With r²SCAN, we obtain for Ti22N29 (C2/m) a V/N of 10.6 Å^3/atom.

With r²SCAN, we obtain for CaAs2O6 (C2/c) a crystallographic density Dx of 3.50 g/cc, an E_compound − E_competing phases of 77 meV/atom and an energy of cohesion of 4.62 eV atom⁻¹.

Calculations on Y2Os2O7 (Fd-3m) with r²SCAN yield an incompressibility of 215 GPa.

Calculations on La2Ni2Al (Immm) with r²SCAN yield a net magnetic moment μ of 0.00 μB/atom.

Calculations on AlGe2Se (P63/mmc) with r2SCAN+rVV10 yield a ΔEf of -0.43 eV atom⁻¹.

Calculations on antifluorite lithium sulfide (Fm-3m) with r2SCAN+rVV10 yield a net magnetic moment μ of 0.00 μB/atom.

With r²SCAN, we obtain for the (01-12) surface of Sc2(CN2)3 (scandium carbodiimide) (R-3c) an E_vac − E_CBM (semilocal DFT) of 3.29 eV and a semilocal ionisation potential IP = E_vac − EV of 6.98 eV.

With r2SCAN+rVV10, we obtain for W9S16 (Cmcm) an incompressibility of 59 GPa.

With r²SCAN, we obtain for the (001) surface of ordered Hf0.5Zr0.5Ru2Si (P4/mmm) (remark: may be polar) a surface energy γ of 2.58 J/m^2.

Calculations on Sr3ZrTi2N6 (Pmmn) with r²SCAN yield a V/N of 15.3 Å^3/atom.

With r²SCAN, we obtain for Li4Sr4Sb3As (Pm) a ΔEf of -1.14 eV atom⁻¹.

With r²SCAN, we obtain for the (010) surface of Ti3Re2AuHg (Cmmm) (slab: large) a meta-GGA (r2SCAN) adsorption energy for *H of 0.08 eV.